DFT results

Compound  System  Theory  Remark  Nb dopant solution energy vs. monoclinic NbON taken in and monoclinic HfO2 expelled [eV per Nb]  Vacuum-level step change ΔΔE_vac (doped minus undoped, dopant side minus opposite side) [eV]
substrate-free HfO2 film 6 cation layers thick, cut parallel to the (001) plane of the monoclinic P21/c crystal  2×1 cell, bare faces, 1 niobium in place of hafnium and 1 nitrogen in place of oxygen per 53 Å² cell, dopants in the second cation layer  LDA on r²SCAN+rVV10 geometries  not checked against measurements  0.535  -0.14